Task: estimate the DFT-PBEsol result for KBiRu2O6 [Imm2, #44] (-4.5% [001] uniaxial strain, lateral dimensions fixed).
Answer: net spin moment 0.27 Bohr magnetons per atom

Q: What does DFT-r2SCAN give for KMgFeF6 [Imma, #74]?
A: The net spin moment is 0.00 Bohr magnetons per atom.

Q: What does DFT-r2SCAN give for Ni2Zn2Ta2O9 [P-3c1, #165]?
A: The net spin moment is 0.00 Bohr magnetons per atom.

Q: What does revPBE give for TiVO4 [I41md, #109]?
A: The net spin moment is 0.17 Bohr magnetons per atom.

Q: What does revPBE give for AgCu2Ni [F-43m] (on the lattice of AgCu2Al)?
A: The net spin moment is 0.00 Bohr magnetons per atom.

Q: What does DFT-r2SCAN give for Mn2Sb2Fe2O9 [P21/c, #14]?
A: The net spin moment is 0.00 Bohr magnetons per atom.

Task: estimate the PBE+U result for Fe2Cr3CoO8 [Cm].
Answer: net spin moment 0.07 Bohr magnetons per atom

Q: What does DFT-r2SCAN give for Mn2Ta2O7 [Fd-3m, #227] (FM ordering)?
A: The net spin moment is 0.91 Bohr magnetons per atom.

Q: What does DFT-PBE give for MnPd2Sb [P4/mmm, #123] (ferromagnetic (100) sheets with alternating magnetization)?
A: The net spin moment is 0.00 Bohr magnetons per atom.
In the lab, MnPd2Sb (phase not stated) shows a saturation moment per atom of 1.1 μB.

Q: What does DFT-r2SCAN give for Co2OSeI2 [P4mm, #99]?
A: The net spin moment is 0.48 Bohr magnetons per atom.

Q: What does DFT-PBEsol give for FeRu [Pm-3m, #221] ((001)-plane biaxial strain: -1%)?
A: The net spin moment is 0.00 Bohr magnetons per atom.

Task: estimate the DFT-r2SCAN result for KNiAs3O9 [P-6c2].
Answer: net spin moment 0.00 Bohr magnetons per atom